DFT results

Formula & Case & Method & Remark & Result \\
\hline
amorphous HfO2 surface with an OH density of 6.7 nm⁻² & diethylzinc adsorbed on a full inhibitor layer of (dimethylamino)trimethylsilane (bound by SiMe3(NMe2) + H* → SiC3H9* + C2H7N; 2.5 per nm²), less one molecule per cell,, 1.19 nm² supercell, gas pressure 10 Pa & transition-state theory on ωB97M-V//r2SCAN+rVV10 & not checked against measurements; one patch of a glass that a learned potential made; with estimated vibrations & log10 of the equilibrium fractional coverage by the intact molecule, ignoring reactions (250 °C) -3.7 \\
bare Cu(111) surface & reaction Hf(MeCp)2Me2 → C14H19Hf* + H* (by C-H scission; Hf(MeCp)2Me2 = dimethylbis(methylcyclopentadienyl)hafnium) at a full inhibitor layer of butanethiol (bound by BuSH → C4H9S* + ½ H2; 6.1 per nm²), less one molecule per cell,, 1.48 nm² supercell & optB88-vdW//r2SCAN+rVV10 & not checked against measurements; a product has no bond to the surface, and might desorb & reaction energy (from the separated reactants to the adsorbed products) 0.85 eV \\
Si0.5Ge0.5(100) with OH on the Si end and H on the Ge end of each dimer, placed on alternate sides of the row & reaction O-H* + Hf(NMe2)4 → O-Hf(NMe2)3* + HNMe2 (Hf(NMe2)4 = tetrakis(dimethylamido)hafnium), 1.22 nm² supercell, gas pressure 10 Pa & transition-state theory on ωB97M-V//r2SCAN+rVV10 & not checked against measurements; an upper limit; one random arrangement of the alloy & Arrhenius activation energy of desorption of the gaseous product (250 °C) 0.78 eV; log10 of the rate constant of desorption of the gaseous product in s⁻¹ (250 °C) 11.2 \\
hydroxylated wurtzite ZnO(0001), with 5.6 bridging OH per nm² & tricarbonyl(trimethylenemethane)ruthenium adsorbed on a full inhibitor layer of (dimethylamino)trimethylsilane (bound by SiMe3(NMe2) + H* → SiC3H9* + C2H7N; 2.8 per nm²), less one molecule per cell,, 1.44 nm² cell, gas at 10 Pa & transition-state theory on optB88-vdW//r2SCAN+rVV10 & not checked against measurements; the polar slab has an unscreened field; with estimated vibrations & log10 of the equilibrium fractional coverage by the intact molecule, ignoring reactions (250 °C) -4.9 \\
bare Pt(111) surface & reaction Ru(tmm)(CO)3 → C7H5O3Ru* + H* (by C-H scission; Ru(tmm)(CO)3 = tricarbonyl(trimethylenemethane)ruthenium) at a full inhibitor layer of pyridine (bound by pyridine → C5H4N* + ½ H2; 4.2 per nm²), less one molecule per cell,, 1.67 nm² supercell & rev-vdW-DF2//r2SCAN+rVV10 & not checked against measurements; the inhibitors move aside, over an unknown barrier & reaction energy (from the separated reactants to the adsorbed products) -1.03 eV \\
amorphous Ta2O5 with 4.7 OH per nm² & reaction MoCl5 → MoCl4* + Cl* at a full inhibitor layer of (dimethylamino)trimethylsilane (bound by SiMe3(NMe2) + H* → SiC3H9* + C2H7N; 3.9 per nm²), less one molecule per cell,, 1.27 nm² cell, gas at 10 Pa & transition-state theory on HSE06-D3(BJ)//r2SCAN+rVV10 & not checked against measurements; a higher saddle may lie on the way; a product has no bond to the surface, and might desorb; an unconfirmed saddle; one patch of a glass that a learned potential made; the slab has a lower form; with estimated vibrations & log10 of the reverse rate constant in s⁻¹ (400 °C) 3.2 \\
bare W(110) surface & reaction Mo(C6H6)2 → C12H11Mo* + H* (by C-H scission) at a full inhibitor layer of butanethiol (bound by BuSH → C4H9S* + ½ H2; 6.1 per nm²), 1.48 nm² supercell & optB88-vdW//r2SCAN+rVV10 & not checked against measurements; a structure isn't fully relaxed; from a constrained structure, not a true saddle; the inhibitors move aside, over an unknown barrier & transition-state energy (relative to the separated reactants) 6.27 eV; shift of the transition-state energy by the inhibitor (inhibited less uninhibited surface, each at its best site) 9.13 eV \\
bare Ru(0001) surface & inhibitor layer of (tert-butyl)(dimethylamino)dimethylsilane (bound by SiMe2(tBu)(NMe2) → SiC8H20N* + ½ H2), 1.57 nm² supercell & RPBE//r2SCAN+rVV10 & r2SCAN+rVV10 missed its lab check on layers' densities and losses & saturation coverage (until sites run out or further molecules gain over 1.1 eV less than the first) 1.9 molecules per nm² \\
TiN (100), bare & reaction CCTBA → Co2(CO)5(C6H10)* + CO* (CCTBA = dicobalt hexacarbonyl tert-butylacetylene) at a full inhibitor layer of aniline (bound by aniline → C6H6N* + ½ H2; 4.5 per nm²), less one molecule per cell,, 1.78 nm² supercell & r2SCAN+rVV10 & - & Bader charge of the reacting Co atom at the transition state 0.59 e; Bader charge of the reacting C atom at the transition state 0.87 e \\
amorphous Si3N4 with 4.3 NH2 and 4.3 NH per nm², carrying the product of N-H* + Ru(EtCp)(NC4H4) → N-Ru(EtCp)* + pyrrole & H2 adsorbed, 1.16 nm² supercell & transition-state theory on ωB97M-V//r2SCAN+rVV10 & not checked against measurements; one patch of a glass that a learned potential made; the precursor's own reaction is doubtful; the slab has a lower form & Arrhenius activation energy of molecular desorption (250 °C) 0.03 eV; log10 of the rate constant of molecular desorption in s⁻¹ (150 °C) 12.6; log10 of the rate constant of molecular desorption in s⁻¹ (250 °C) 12.7; log10 of the rate constant of molecular desorption in s⁻¹ (350 °C) 12.7; log10 of the rate constant of molecular desorption in s⁻¹ (450 °C) 12.7 \\
amorphous Al2O3 surface with an OH density of 7.2 nm⁻² & tris(acetylacetonato)ruthenium adsorbed, 2.22 nm² supercell, gas pressure 10 Pa & transition-state theory on optB88-vdW//r2SCAN+rVV10 & not checked against measurements; a lower, reacted state exists; one patch of a glass that a learned potential made; the slab has a lower form & log10 of the equilibrium fractional coverage by the intact molecule, ignoring reactions (250 °C) -1.0 \\
amorphous SiO2 surface with an OH density of 4.1 nm⁻² & bis(N,N'-diisopropylacetamidinato)cobalt adsorbed, 1.45 nm² supercell, gas pressure 10 Pa & transition-state theory on HSE06-D3(BJ)//r2SCAN+rVV10 & not checked against measurements; one patch of a glass that a learned potential made; the slab has a lower form & log10 of the equilibrium fractional coverage by the intact molecule, ignoring reactions (250 °C) -3.3 \\
θ-TaN(0001) terminated by a full layer of NH at the next N sites & bis(ethylcyclopentadienyl)ruthenium adsorbed, 0.89 nm² supercell, gas pressure 10 Pa & transition-state theory on rev-vdW-DF2//r2SCAN+rVV10 & not checked against measurements; a structure isn't fully relaxed; crowded by its periodic images; its electronic state is in doubt & log10 of the equilibrium fractional coverage by the intact molecule, ignoring reactions (250 °C) -5.9 \\
amorphous InGaZnO4 surface with an OH density of 6.9 nm⁻² & RuO4 adsorbed, 1.16 nm² supercell & transition-state theory on optB88-vdW//r2SCAN+rVV10 & not checked against measurements; one patch of a glass that a learned potential made; the slab has a lower form & Arrhenius activation energy of molecular desorption (250 °C) 0.72 eV; log10 of the rate constant of molecular desorption in s⁻¹ (150 °C) 8.3; log10 of the rate constant of molecular desorption in s⁻¹ (250 °C) 10.0; log10 of the rate constant of molecular desorption in s⁻¹ (350 °C) 11.1; log10 of the rate constant of molecular desorption in s⁻¹ (450 °C) 11.9 \\
hydroxylated rutile SnO2(110), with 4.7 terminal OH and 4.7 bridging OH per nm² & reaction O-H* + MoOCl4 → O-MoOCl3* + HCl, 1.29 nm² supercell & r2SCAN+rVV10 & not checked against measurements; other bonds change too; sensitive to the slab's thickness & reaction energy (from the separated reactants to the adsorbed products) -0.66 eV; reaction energy (from the separated reactants to the separated products) -0.18 eV; desorption energy of the gaseous product 0.48 eV \\
amorphous MoO3 with 4.1 OH per nm² (a model of molybdenum's native oxide), carrying the product of Ru(chd)(CO)3 → Ru(chd)(CO)2* + CO & reaction Ru(chd)(CO)2* + H2 → RuH(CO)2(chd·H)*, 1.46 nm² supercell & HSE06-D3(BJ)//r2SCAN+rVV10 & not checked against measurements; its electronic state is in doubt; one patch of a glass that a learned potential made; the precursor's own reaction is doubtful & activation barrier (from the adsorbed state) 0.38 eV; transition-state energy (relative to the separated reactants) 0.28 eV; reaction energy (from the separated reactants to the adsorbed products) -0.43 eV \\
TiN(100) (bare) vs. a-Si3N4 (NH2: 4.3 nm⁻², NH: 4.3 nm⁻²) & initial uptake of bis(N,N'-diisopropylacetamidinato)cobalt with no inhibitor, gas-phase precursor at a pressure of 10 Pa & transition-state theory on r2SCAN+rVV10 (no better than guessing on published processes) & this method missed its lab check on sticking probabilities; first steps on ideal surfaces, not a film's selectivity; one patch of a glass that a learned potential made; the slab has a lower form; this approach missed its lab check on selectivity; uptake on Si3N4 may be too high; uptake on TiN(100) may be too high & log10 of the uptake rate on TiN(100) over that on Si3N4 (150 °C) 1.0; log10 of the uptake rate on TiN(100) over that on Si3N4 (250 °C) 1.5; log10 of the uptake rate on TiN(100) over that on Si3N4 (350 °C) 2.4 \\
hexagonal-phase La2O3(0001) hydroxylated to 10.0 OH groups/nm² & MoOCl4 adsorbed, 1.20 nm² supercell & r2SCAN+rVV10 & not checked against measurements; includes a surface proton's move; the adsorbed molecule has a nearly broken bond; the slab has a lower form; the surface has many forms, and lower ones may exist & molecular adsorption energy (negative if bound) -3.40 eV \\
bare Mo(110) surface & reaction WCl5 → WCl4* + Cl*, 1.12 nm² supercell & r2SCAN+rVV10 & not checked against measurements; a structure isn't fully relaxed & reaction energy (from the separated reactants to the adsorbed products, with the surface annealed) -7.26 eV \\
a-TiO2 surface (4.1 OH·nm⁻²) after conversion of Mo(C6H6)2 to Mo(C6H6)* with C6H6 evolution & H2 adsorbed, 1.46 nm² supercell, gas pressure 10 Pa & transition-state theory on r2SCAN+rVV10 & not checked against measurements; one patch of a glass that a learned potential made; the precursor's own reaction is doubtful & log10 of the equilibrium fractional coverage by the intact molecule, ignoring reactions (250 °C) -6.5 \\
Si(100)(2×1) saturated with one OH/H pair per dimer (all OH on one side of the row) & reaction O-H* + Hf(MeCp)2Me(OMe) → O-Hf(MeCp)2(OMe)* + CH4 (Hf(MeCp)2Me(OMe) = methoxo(methyl)bis(methylcyclopentadienyl)hafnium), 1.18 nm² supercell, gas pressure 10 Pa & transition-state theory on rev-vdW-DF2//r2SCAN+rVV10 & this method missed its lab check on sticking probabilities; with estimated vibrations & log10 of the net rate per site in s⁻¹, ignoring competing reactions (150 °C) -2.0; log10 of the net rate per site in s⁻¹, ignoring competing reactions (250 °C) -2.7; log10 of the net rate per site in s⁻¹, ignoring competing reactions (350 °C) -3.2; log10 of the net rate per site in s⁻¹, ignoring competing reactions (450 °C) -3.5 \\
bare WC(0001), W termination & reaction HfCp(NMe2)3 → Hf(NMe2)3* + C5H5* (HfCp(NMe2)3 = (cyclopentadienyl)tris(dimethylamido)hafnium), 0.88 nm² supercell, gas pressure 10 Pa & transition-state theory on r2SCAN+rVV10 & this method missed its lab check on sticking probabilities; a higher saddle may lie on the way; crowded by its periodic images; with estimated vibrations & log10 of the prefactor of the reaction from the adsorbed state in s⁻¹ (250 °C) 13.0; log10 of the rate constant of the reaction from the adsorbed state in s⁻¹ (250 °C) -1.2 \\
wurtzite CoO(0001) with 5.7 bridging OH per nm² (a model of native cobalt oxide) & reaction [C2H5O]* + Hf(NMe2)4 → NMe2* + [C2H5O]Hf(NMe2)3 (Hf(NMe2)4 = tetrakis(dimethylamido)hafnium) at a full inhibitor layer of ethanol (bound by EtOH + OH* → C2H5O* + H2O; 5.7 per nm²), 1.40 nm² supercell & r2SCAN+rVV10 & not checked against measurements; an unconfirmed saddle & transition-state energy (relative to the separated reactants) 1.32 eV; activation barrier (from the adsorbed state) 1.98 eV \\
bare Co(0001) & reaction CCTBA → Co2(CO)5(C6H10)* + CO* (CCTBA = dicobalt hexacarbonyl tert-butylacetylene), 1.47 nm² cell & optB88-vdW//r2SCAN+rVV10 & r2SCAN+rVV10 missed its lab check on barriers; from a constrained structure, not a true saddle & activation barrier (from the adsorbed state) 0.29 eV; transition-state energy (relative to the separated reactants) -3.72 eV \\